DFT results

Calculations on a (100)-oriented surface of orthorhombic CuAsTe3 in Cmc2_1 (thickness t = 8.5 Å) with HSE06 yield a CBM depth below vacuum of 4.20 eV.